Computed values

compound  space group  method  remark  result
ordered HgSe0.5Te0.5  P-4m2  PET-OMat-S+D3(BJ) (machine-learned potential)  without LO-TO splitting  top zone-centre optical mode 148 cm^-1
SnZrPb2O6  P4mm  revTPSS  -  calculated E_g^dir 2.591 eV